Calculated properties

[r2SCAN] amorphous InGaZnO_x (In/Ga/Zn molar ratio 4/1/1), In atom (with a share of the trapped electrons; neighbours O at 2.05, 2.09, 2.41 and 2.50 Å; nearest metal In at 2.86 Å; 4.44 Å from the defect) at interstitial H (charge -1; as a hydroxyl; nearest metals Zn at 2.4 Å, In at 2.6 Å, In at 2.7 Å, In at 3.0 Å and In at 3.3 Å) (remark: a learned potential made the glass; metals trap two of the electrons, and in HSE06 such forms are almost never as stable as charge +1; includes a lasting rearrangement of the glass): change in atomic-sphere s occupancy Δns (same atom, with the defect minus without) = 0.15
[r2SCAN] non-crystalline Ga-Zn oxide of metal composition Ga:Zn = 5:1, Ga atom (with a share of the trapped electrons; neighbours O at 1.86, 1.91 and 1.93 Å; nearest metal Ga at 2.54 Å; 3.04 Å from the defect) at interstitial H (charge -1; as a hydroxyl; nearest metals Ga at 2.3 Å, Ga at 2.3 Å, Zn at 3.0 Å, Ga at 3.0 Å and Ga at 3.1 Å) (remark: a learned potential made the glass; the structure isn't a minimum in HSE06; metals trap two of the electrons): change in atomic-sphere s occupancy Δns (same atom, with the defect minus without) = 0.07